DFT results

We ran r²SCAN on the hafnium zirconium titanium oxide Hf$_2$ZrTiO$_8$ [R3m, no. 160] and found that its cell volume per atom is 10 A^3/atom. When the silver bismuth oxide AgBiO$_2$ [P4mm, no. 99] is calculated with PBEsol, the lattice parameter a is 4.042 Å, the theoretical density is 9.705 g/cm^3, the ⟨d$_{NN}$⟩ is 2.276 Å, the distance from silver to the closest atom in its first coordination shell is 2.306 Å and the longest Ag–neighbour distance in the first coordination sphere is 2.306 Å. We ran HSE06 on cristobalite-type BAsO$_4$ and found that its computed energy gap is 6.3 eV. We ran WC on ThCr2Si2-type LaPd$_2$As$_2$ (in the unit cell of SrPd$_2$As$_2$) and found that its density of states N(E) averaged over approximately E$_F$ ± 0.2 eV is 0.341 states/eV per atom. We ran revPBE on HfZrNbN3 [I4mm] (+1.6% biaxial strain in the (001) plane) and found that its computed energy gap is 0.0 eV. When a sheet of GeGa2Te4 is calculated with PBEsol, the work function φ is 4.9 eV. We ran PBE0 on La$_4$MgOS$_6$ [P6$_3$mc, no. 186] and found that its computed energy gap is 4.6 eV. When In3B5N8 [Pmm2] is calculated with rev-vdW-DF2, the computed lowest direct bandgap is 0.327 eV. When the tin lead oxide SnPbO$_2$ [P4mm, no. 99] ((001) biaxial strain, ε$_∥$ = -4.5%, ε$_⊥$ = 0) is calculated with PBE+D3(BJ), the ⟨d$_{NN}$⟩ is 2.204 Å, the distance from tin to the closest atom in its first coordination shell is 2.163 Å and the longest Sn–neighbour distance in the first coordination sphere is 2.163 Å. We ran PBEsol on the strontium magnesium tin oxide Sr$_2$MgSn$_2$O$_7$ [P$\bar{4}$2$_1$m, no. 113] (remark: doubtful) and found that its m$_h$* (harmonic average over directions) is 1.247 m_0. We ran PET-OMat-S (machine-learned potential) on the mercury zinc telluride HgZnTe$_2$ [P$\bar{4}$m2, no. 115] (under uniaxial strain of -4.5% in the [001] direction) and found that its lowest zone-center optical phonon frequency (negative if imaginary) is 30.50 cm-1. We ran SevenNet-l3i5 (machine-learned potential) on Ga$_2$AlAsSb$_2$ [P3m1, no. 156] ((0001) biaxial strain, ε$_∥$ = +1.5%, ε$_⊥$ = 0) and found that its lowest zone-center optical phonon frequency (negative if imaginary) is 43.34 cm-1.